DFT results

missing O atom near the interface of noncrystalline Al2O3 with the β-Ga2O3(-201) surface, 1.0 Å into the amorphous Al2O3 from interface 2, total charge 0, reaction: the O vacancy + H2 → 2 H on its cations by RPBE (remark: one path at one site in one model; not checked against measurements) → EIS − E(site⁰) − E(H2, gas) 0.84 eV, saddle-point energy relative to the neutral site and H2 at infinite separation 1.82 eV, final-state energy relative to the isolated neutral site and gas-phase H2 -0.71 eV
V_O near the orthorhombic HfO2(100)/amorphous SiO2 interface, 0.3 Å into the orthorhombic HfO2 from interface 1, total charge 0, reaction: the O vacancy + H2 → 2 H on its cations by r2SCAN+rVV10 (remark: one path at one site in one model; the bonds that change differ from those named; not checked against measurements) → EIS − E(site⁰) − E(H2, gas) 0.01 eV, saddle-point energy relative to the neutral site and H2 at infinite separation 1.34 eV, final-state energy relative to the isolated neutral site and gas-phase H2 -0.49 eV
V_O near the interfaces of SiO2 on polar-terminated Al0.25Ga0.75N, 1.1 Å into the amorphous SiO2 from interface 2, the N face, (000-1), of Al0.25Ga0.75N against SiO2, total charge 0, reaction: Si-Si + H2 → Si-H + H-Si by r2SCAN+rVV10 (remark: one path at one site in one model; not checked against measurements) → EIS − E(site⁰) − E(H2, gas) -0.11 eV, saddle-point energy relative to the neutral site and H2 at infinite separation 2.31 eV, final-state energy relative to the isolated neutral site and gas-phase H2 0.56 eV
a regular Si-O bond near the interface of SiO2 on Ge(001), 1.8 Å into the amorphous SiO2 from interface 1, total charge 0, reaction: Si-O + H2 → Si-H + H-O by r²SCAN (remark: one path at one site in one model; may include a change elsewhere in the stack; not checked against measurements) → EIS − E(site⁰) − E(H2, gas) -0.05 eV, saddle-point energy relative to the neutral site and H2 at infinite separation 2.37 eV, final-state energy relative to the isolated neutral site and gas-phase H2 1.17 eV
an O vacancy near the interface of amorphous Al2O3 on amorphous InGa3Zn2O8, 2.3 Å into the amorphous InGa3Zn2O8 from interface 2, total charge 0, reaction: the O vacancy + H2 → 2 H on its cations by HSE06 (remark: one path at one site in one model; only one step of a longer route, starting from an intermediate; not checked against measurements) → EIS − E(site⁰) − E(H2, gas) 0.97 eV, saddle-point energy relative to the neutral site and H2 at infinite separation 1.50 eV